1. Mg2Pd4AuBi(11-20) in R-3m, 4.5 Å thick film: DFT (r2SCAN) mean distance to the nearest neighbour 2.658 Å, distance between the film's outermost nuclei 2.990 Å, shortest distance between two atoms 2.600 Å
2. CuFeSb(100) in P4/nmm, 5.8 Å thick film: DFT (r2SCAN) mean distance to the nearest neighbour 2.576 Å, distance between the film's outermost nuclei 4.207 Å, shortest distance between two atoms 2.506 Å
3. CoPtSe4 in P2/m, free-standing 2D crystal, 3L: r²SCAN+rVV10 mean distance to the nearest neighbour 2.391 Å, height between the outermost atoms 12.70 Å, mean spacing of the layers 5.045 Å
4. IrNiSn4(101) in P4/mmm, 14.5 Å thick film: DFT (r2SCAN) mean distance to the nearest neighbour 2.686 Å, distance between the film's outermost nuclei 12.77 Å, shortest distance between two atoms 2.633 Å